First-principles data

Calculations on a rearranged form of bare C54-TiSi2(001), after adsorbing 7.7 H per nm² (1.57 nm² surface cell) with r2SCAN+rVV10 (remark: a rebuilt layer, which a real surface needn't reach; from a provisional projection) yield a mean H-Ti ICOHP (added H bonded to 1 Si and 1 Ti) of -1.46 eV, a mean H-Ti bond order ICOBI (added H bonded to 1 Si and 1 Ti) of 0.25, a mean H-Si ICOHP (added H bonded to 1 Si and 1 Ti) of -4.14 eV and a mean H-Si bond order ICOBI (added H bonded to 1 Si and 1 Ti) of 0.54.